Simulation summary

GGA-PBE predicts that Ir2PtAl4 [#12] has an atomic volume of 18 Å³/atom.
GGA-PBEsol gives neutral antisite Ge on the Te sublattice (next to 3 Bi and 3 Ge) in a sheet of ScGeBiTe4 (28-atom simulation cell) (remark: doubtful) an electron work function of 5.8 eV.
GGA-PBE gives BaLaAuSi3 [#38] a density of electronic states g(E) within roughly 0.4 eV on either side of the Fermi level of 0.494 states/eV per atom.
GGA-PBE predicts that the (11-20) surface of YAlO3 [R-3c] (10.5 Å film) has an electron affinity χ of 2.4 eV.